Simulation summary

Crystal, Method, Remark, "Adsorption energy at the step foot, relative to the free atom (negative = bound) [eV]"
a single Mo adatom at a B step (with a triangular microfacet) of Ir(111), PBEsol, the same calculation in r2SCAN+rVV10 missed its lab check on metal adatoms, -6.939